Within PBE0, Mg₂SeTe (#156) (strained +4.5% in shear between [0001] and [1-100]) is found to have a calculated smallest direct gap of 3.264 eV.
Within GW (G0W0@PBE), Na₂MgHgF₆ (#146) ([1-100] axis strained uniaxially by -1%) is found to have a calculated band gap of 6.04 eV.